Calculated properties

formula; space group; system; theory; remark; result; expt.
Fe4Co3Pt; Im-3m; -; PBEsol; -; "C44 142.1 GPa; largest atomic spin magnetic moment 2.751 μB"; -
Zn5S4Se; R3m; -; PBE; -; volume per atom 21.3 Å³ per atom; -
low cristobalite (silica); -; +2.4% uniaxial strain along [100]; PBEsol; -; conduction-band effective mass 0.55 m₀; SiO2 (amorphous): electron mass 0.5 m_e (film, tunnelling effective mass, thermally grown thin oxide, Fowler-Nordheim tunnelling)
Cd3Ga2O6; R3m; -; MACE-MPA-0 (machine-learned potential); -; lowest zone-center optical phonon frequency (negative if imaginary) 26.61 cm^-1; -
FePt; Pm-3m; -; PBE; not the ground state; "near-Fermi-level density of states (DOS, window half-width ≈ 0.2 eV) 1.366 states/eV per atom; mean carrier speed at the Fermi energy 3.166 10⁵ m/s; spin polarisation of the electronic states near the Fermi level -79.01 %; largest atomic spin magnetic moment 2.994 μB"; FePt (chemically ordered): ordered moment 2.8 μB (for Fe, neutron diffraction)
Au2CuSn3; P-3m1; -; PBE; -; near-Fermi-level density of states (DOS, window half-width ≈ 0.4 eV) 0.362 states/eV per atom; -
FeNiBi2; Cmmm; -2.4% uniaxial strain along [100]; PBEsol; -; "distance from nickel to the furthest atom in its first coordination sphere 2.800 Å; average transverse strain 0.885 %"; -
Ga3P2As; P3m1; -; PBEsol+D3(BJ)-ATM; -; formation energy -0.34 eV/atom; -
Fe4P; P-43m; -; PBE; -; magnetic moment 1.56 μB/atom; -
GaAl2P3; P3m1; -2.4% biaxial strain in the (0001) plane; PBEsol+D3; -; calculated E_g (direct) 2.483 eV; -
Ga2CS; R3m; -; PBE; without LO-TO splitting; highest optical phonon frequency at Γ 598 cm^-1; -
AlSc2Ga3N6; P3m1; -; PBEsol; -; volume per atom 9.8 Å³ per atom; -
Cs2SnCdI6; P4/m; -0.75% biaxial strain in the (100) plane; PBE; doubtful; conduction-band effective mass 0.35 m₀; -
BaSrCa2Ti4O12; I4/mmm; +3% biaxial strain in the (001) plane, other dimensions held; r2SCAN; -; calculated E_gap 2.09 eV; -
β-tin nitride; -; -; PBEsol; -; "VRH shear modulus G 31.33 GPa; polycrystalline Young's modulus (Hill) 86.17 GPa; C11 142.9 GPa; C12 108.8 GPa; C13 71.50 GPa; C33 257.1 GPa"; Sn3N4 (γ, spinel, Fd-3m): shear modulus 64 GPa (nanoindentation)
Y2Al2GeSi; Amm2; at 4 GPa; PBEsol; -; "distance from germanium to the furthest atom in its first coordination sphere 2.990 Å; relative change in volume ΔV/V_0 -3.943 %"; -
SiSn; Cm; +4.5% shear strain between [100] and [010]; PBEsol; -; "mean nearest-neighbour distance 2.499 Å; shortest Sn–X distance (X in the first shell) 2.533 Å; distance from tin to the furthest atom in its first coordination sphere 2.811 Å"; -
RuCo; R-3m; on the lattice of RuIr; PBEsol; -; "near-Fermi-level density of states (DOS, window half-width ≈ 0.2 eV) 1.712 states/eV per atom; mean carrier speed at the Fermi energy 3.374 10⁵ m/s; spin polarisation of the electronic states near the Fermi level -18.89 %; largest atomic spin magnetic moment 1.483 μB"; -
WMoGe2Si2; P4mm; -; PET-OMat-S (machine-learned potential); -; volume per atom 14.5 Å³ per atom; -
NaAgLi2H8N4; C2; -; vdW-DF2; -; direction-averaged hole mass m_h (harmonic mean) 1.775 m₀; -
Bi3SbTe6; R3m; -; LDA; -; volume per atom 32.7 Å³ per atom; -
TlMn4Ni3O12; Im-3; -; PBE+U; -; formation energy -1.47 eV/atom; -
Pt3Pd; Cmmm; +0.5% uniaxial strain along [100]; EAM (force field); -; volume per atom 14.9 Å³ per atom; -
InGaAl2O6; R3; -1.2% uniaxial strain along [0001]; PBEsol; -; "strain energy per atom 1.326 meV atom⁻¹; σ (uniaxial, tension positive) -3.345 GPa"; -